Simulation summary

hexagonal HfC (hafnium(IV) carbide) (space group P-6m2); DFT (LDA) (remark: doubtful: it includes the strain energy of another functional's geometry); E − E(P63mc) 135.8 meV per atom
cubic zinc(II) sulfide; DFT-PBEsol; E − E(P63mc) -0.74 meV per atom
2H-stannic sulfide (space group P-3m1); r2SCAN+D3(BJ); E − E(P63mc) -0.31 meV per atom
trigonal SiC (carborundum) (space group P3m1); PW91; E − E(P63mc) 1.06 meV per atom
cubic MoN (molybdenum mononitride) (space group F-43m); DFT-PBE (remark: doubtful: it includes the strain energy of another functional's geometry); E − E(P63mc) 335.6 meV per atom
rocksalt gallium mononitride; vdW-DF-cx (remark: doubtful: it includes the strain energy of another functional's geometry); E − E(P63mc) 146.1 meV per atom
β-AgI (space group P63mc), started as wurtzite; vdW-DF; E − E(P63mc) -2.11 meV per atom
Zn2SSe (space group R3m); PET-OMAD-S (machine-learned potential); E − E(P63mc) -2.09 meV per atom